Simulation summary

Crystal  Symmetry  Theory  Atomic volume [Å³/atom]
Mg2InGa  P4/mmm  DFT (r2SCAN)  20.6
Y₂Ni₄ZnGa₃  P4̄m2, tetragonal  DFT (r2SCAN)  15.9
CsLiTiS3  Cmcm  DFT (r2SCAN)  24.1
La6Al2ON  Fm-3m  r²SCAN+rVV10  25.7
CuGeTeO₆  C2/c, monoclinic  r²SCAN+U  10.8
Nb₃MnB₇  Cmcm, orthorhombic  DFT (r2SCAN)  9.1
CaCoGe₂  Cmcm, orthorhombic  DFT (r2SCAN)  17.5
Mn2PtN  Pmmn  DFT (r2SCAN)  12.1